We ran HSE06 on an adatom of H on free-standing monolayer WS2 (2H) under 2% biaxial tension (remark: not checked against measurements) and found that its zero-charge defect formation energy, H2 gas reservoir is 1.86 eV. We ran r2SCAN+rVV10 on freestanding 2H-MoSe2 monolayer with one Mo vacancy (remark: not checked against measurements) and found that its E_f(q = 0), μ_Mo = μ(bcc Mo) is 6.13 eV, its formation energy of the neutral defect under Mo-rich conditions is 6.13 eV and its formation energy of the neutral defect under Se-rich conditions is 4.09 eV. We ran rev-vdW-DF2 on free-standing 1T-SnSe2 monolayer with Bi at the Sn site (remark: a lower bound, as the guest's own compounds aren't counted; not checked against measurements) and found that its formation enthalpy of the neutral defect in the Sn-rich limit, with the Bi chemical potential set by solid Bi is 0.88 eV and its formation enthalpy of the neutral defect in the Se-rich limit, with the Bi chemical potential set by solid Bi is 0.07 eV. When free-standing 1T-HfSe2 monolayer with W at the Hf site is calculated with r2SCAN+rVV10 (remark: a lower bound, as the guest's own compounds aren't counted; not checked against measurements), the neutral dopant formation energy in Hf-rich conditions with bcc W as the dopant reference is 4.41 eV and the neutral dopant formation energy in Se-rich conditions with bcc W as the dopant reference is 0.00 eV. We ran r2SCAN+rVV10 on Mo-site Si in free-standing 2H-MoS2 single layer (remark: not checked against measurements) and found that its formation energy when neutral (from diamond-structure Si and bcc Mo) is 4.18 eV. We ran r2SCAN+rVV10 on Si on Se's site in free-standing monolayer 2H-WSe2 (remark: a lower bound, as the guest's own compounds aren't counted; not checked against measurements) and found that its neutral dopant formation energy in W-rich conditions with diamond-structure Si as the dopant reference is 2.35 eV and its neutral dopant formation energy in Se-rich conditions with diamond-structure Si as the dopant reference is 3.16 eV. When O2 on N's site in free-standing monolayer h-BN is calculated with HSE06 (remark: not checked against measurements), the formation energy when neutral (from O2 gas and N2 gas) is -1.22 eV. We ran HSE06 on free-standing InSe monolayer with an In adatom (remark: depends on the cell's size; not checked against measurements) and found that its charge-neutral formation energy relative to the elemental solid of In is 1.20 eV, its formation energy of the neutral defect under In-rich conditions is 1.20 eV and its formation energy of the neutral defect under Se-rich conditions is 2.49 eV.